When a 2D sheet of Mo<sub>2</sub>S<sub>3</sub>Se is calculated with HSE06@PBE (remark: doubtful), the electron affinity is 3.8 eV.